{"formula": "one H trapped in an O vacancy in amorphous InGaZnO4", "case": "-1 charge state, H–Zn and H–In bond lengths 1.72 and 1.91 Å, shortest H···O distance 2.51 Å", "xc": "r²SCAN", "remark": "a learned potential made the glass; this method's wavenumbers just missed their lab check", "ω_max of H (harmonic) [cm-1]": 1420, "q_Bader(H) [e]": -0.47}
{"formula": "single H substituting for one O in amorphous In–Zn oxide of composition In:Zn = 1:1", "case": "+1 charge state, H–Zn and H–In bond lengths 1.76 and 1.97 Å, shortest H···O distance 2.72 Å", "xc": "r²SCAN", "remark": "a learned potential made the glass; this method's wavenumbers just missed their lab check", "ω_max of H (harmonic) [cm-1]": 1261, "q_Bader(H) [e]": -0.44}
{"formula": "H_i in a-In-Ga-Zn-O (In:Ga:Zn = 3:1:2)", "case": "-1 charge state, H–Ga and H–In bond lengths 1.58 and 2.23 Å, shortest H···O distance 2.64 Å", "xc": "r²SCAN", "remark": "a learned potential made the glass; this method's wavenumbers just missed their lab check", "ω_max of H (harmonic) [cm-1]": 1837, "q_Bader(H) [e]": -0.43}
{"formula": "H interstitial defect in amorphous Ga2O3", "case": "-1 charge state, H–Ga bond length 1.57 Å, shortest H···O distance 2.50 Å", "xc": "r²SCAN", "remark": "a learned potential made the glass; this method's wavenumbers just missed their lab check", "ω_max of H (harmonic) [cm-1]": 1865, "q_Bader(H) [e]": -0.43}
{"formula": "V_OH defect (one H inside an O vacancy) in a-In-Ga-Zn-O with In:Ga:Zn = 1:1:4", "case": "-1 charge state, H–Ga and H–In bond lengths 1.60 and 2.21 Å, shortest H···O distance 2.56 Å", "xc": "r²SCAN", "remark": "a learned potential made the glass; this method's wavenumbers just missed their lab check", "ω_max of H (harmonic) [cm-1]": 1770, "q_Bader(H) [e]": -0.48}
{"formula": "single H substituting for one O in amorphous Ga–Zn oxide of composition Ga:Zn = 2:1", "case": "+1 charge state, H–Ga bond length 1.55 Å, shortest H···O distance 2.77 Å", "xc": "r²SCAN", "remark": "a learned potential made the glass; this method's wavenumbers just missed their lab check", "ω_max of H (harmonic) [cm-1]": 1953, "q_Bader(H) [e]": -0.39}
{"formula": "H_i in a-In-Ga-Zn-O (In:Ga:Zn = 1:2:1)", "case": "-1 charge state, H–Zn and H–Ga bond lengths 1.64 and 1.86 Å, shortest H···O distance 2.41 Å", "xc": "r²SCAN", "remark": "a learned potential made the glass; this method's wavenumbers just missed their lab check", "ω_max of H (harmonic) [cm-1]": 1554, "q_Bader(H) [e]": -0.47}